Simulation summary

We ran transition-state theory on RPBE//r²SCAN+rVV10 on the reaction O-H* + MoO2Cl2 → O-MoO2Cl* + HCl (first ligand exchange) on 4H-SiC(0001), with one OH on each top Si atom (slab model with a 0.98 nm² lateral cell) (remark: r2SCAN+rVV10 missed its lab check on barriers; a higher saddle may lie on the way; on the hexagonally stacked one of this polytype's two terraces) and found that its log10(rate/s⁻¹) per free site from the gas at 1 Torr, 100 °C is -22.0, its log10(rate/s⁻¹) per free site from the gas at 1 Torr, 200 °C is -17.6, its log10(rate/s⁻¹) per free site from the gas at 1 Torr, 300 °C is -14.6 and its log10(rate/s⁻¹) per free site from the gas at 1 Torr, 400 °C is -12.6.
We ran r²SCAN+rVV10 on the reaction MoO2(acac)2 → MoO(acac)2* + O* (MoO2(acac)2 = bis(acetylacetonato)dioxomolybdenum) at a full inhibitor layer of acetic acid (bound by AcOH → C2H3O* + O* + ½ H2; 3.9 per nm²) on bare Mo(110) (1.54 nm² cell) and found that its transition-state Bader charge of the reacting O atom is -1.12 e.
We ran r²SCAN+rVV10 + transition-state theory with a kT/h prefactor on O vacancy near the amorphous Al2O3/amorphous In3GaZn2O8 interface (2.6 Å into the amorphous In3GaZn2O8 from interface 1, total charge 0, reaction: the O vacancy + H2 → 2 H on its cations) (remark: one path at one site in one model; not checked against measurements) and found that its log10 of the backward rate constant in s⁻¹, including ZPE correction, at 125 °C is 2.2 and its log10 of the backward rate constant in s⁻¹, including ZPE correction, at 400 °C is 6.8.
We ran r²SCAN+rVV10 on the opposite-side Se divacancy in free-standing 1T-phase monolayer ZrSe2 (remark: depends on the cell's size; the same atoms are lower as another defect; not checked against measurements) and found that its formation energy for q = 0 with μ_Se = E(bulk Se) is 6.24 eV, its E_f (q = 0, Zr-rich) is 1.75 eV and its E_f (q = 0, Se-rich) is 6.24 eV.
We ran r²SCAN + SOC on Rb (Im-3m) (r2SCAN structure) and found that its average carrier speed at the Fermi level is 7.88 ×10⁵ m/s.
We ran CCSD(T)//PBE0-D3(BJ) on the gas-phase reaction Y(NMe2)3 + NH3 → Y(NH2)(NMe2)2 + HNMe2 (remark: not checked against measurements) and found that its 298 K reaction enthalpy is -0.6 kJ mol⁻¹.
We ran HSE06 on molybdenum at the niobium position in ferroelectric LiNbO3 (remark: a charge may not be stable) and found that its zero-phonon line (ZPL) for hole capture at q = 0 is 3.56 eV, its Franck–Condon relaxation energy on hole trapping by the 0 charge state is 1.20 eV, its mean phonon energy Eph for capture of a hole by the 0 charge state is 84 meV, its Huang–Rhys factor S (lower bound, hole capture, q = 0) is 14.3, its classical barrier for nonradiative hole capture in charge state 0 is 1.16 eV and its luminescence peak if a centre of charge 0 captures a hole radiatively is 2.36 eV.
We ran r²SCAN+rVV10 on iodine at the phosphorus position in zinc-blende InP (F-43m) and found that its nearest-neighbour I–In distance, charge state +2 is 2.97 Å and its iodine displacement from the lattice site in the +2 charge state is 0.03 Å.